DFT results

SrNi4O8 in R-3m, Sb substituting for Ni (site 1 of 2), 1 in 8
functional: HSE03
M_tot per cell: 5 μB
largest on-site spin moment: 1.728 μB

ZnIn₂SnO₆ in R3, point defect Bi_Sn, substituted fraction x = 1/7
functional: r2SCAN
remark: doubtful: the moment doesn't fit the electron count, so bands are partly filled on this k-mesh
M_tot per cell: 0.750 μB
largest on-site spin moment: 0.123 μB

wurtz-stannite AgCd₂GaS₄, point defect C_S (site 1 of 3), substituted fraction x = 1/16
functional: PBEsol
M_tot per cell: 1.926 μB
largest on-site spin moment: 0.637 μB

BaVS2O8 in R-3, Cr substituting for V, 1 in 4
functional: r2SCAN+rVV10
M_tot per cell: 13 μB
largest on-site spin moment: 3.390 μB

InSiTe₃ in P3̄1m, point defect Ru_In, substituted fraction x = 1/6
functional: rVV10
remark: doubtful
M_tot per cell: 0.482 μB
largest on-site spin moment: 0.163 μB

KNaCu₂Te₂ in P3̄m1, point defect Bi_Te, substituted fraction x = 1/8
functional: PBEsol+D3(BJ)
remark: doubtful
M_tot per cell: 0.408 μB
largest on-site spin moment: 0.043 μB

delafossite LaCuO₂ in R3̄m, vanadium incorporated on the copper sublattice, substituted fraction x = 1/8
functional: LDA
M_tot per cell: 2 μB

Hg₃Zn₅FeSe₉ in P31m, middle pair
functional: r2SCAN
remark: doubtful: the moment doesn't fit the electron count, so bands are partly filled on this k-mesh
M_tot per cell: 8.177 μB
largest on-site spin moment: 3.506 μB

InAl₃P₂As₂ in P4̄m2, neutral point defect V_Al (next to 4 P), supercell of 32 atoms
functional: PBEsol
remark: doubtful
M_tot per cell: 0.182 μB
largest on-site spin moment: 0.025 μB

KPO2F2 in Pnma, neutral P vacancy, 24-atom cell
functional: PBEsol
M_tot per cell: 3 μB
largest on-site spin moment: 0.662 μB

Mn₂GeI₆ in P3̄1m, neutral point defect V_Mn, supercell of 27 atoms
functional: r2SCAN+rVV10
remark: not the ground state
M_tot per cell: 23 μB
largest on-site spin moment: 4.601 μB

CuInSiO4 in Imma, Bi substituting for Si, 1 in 6
functional: PBEsol+SOC
M_tot per cell: 0.995 μB
largest on-site spin moment: 0.340 μB
maximum on-site orbital magnetic moment (absolute value): 0.024 μB

AcPtI, neutral point defect I_Pt in a sheet, supercell of 24 atoms
functional: HSE06
remark: doubtful
M_tot per cell: 0.500 μB
largest on-site spin moment: 0.018 μB

RhIrB₂O₆ in R3̄, point defect Pt_Ir, substituted fraction x = 1/4
functional: PBEsol
M_tot per cell: 1 μB
largest on-site spin moment: 0.414 μB

Cu₂CdGeTe₄ in I4̄2m, point defect Y_Cd, substituted fraction x = 1/4
functional: TPSSh
remark: doubtful
M_tot per cell: 0.250 μB
largest on-site spin moment: 0.044 μB

Cs₂LiMnH₆ in P3̄m1, point defect O_H, dopant: O, 8.33%
functional: r2SCAN
M_tot per cell: 5 μB
largest on-site spin moment: 2.786 μB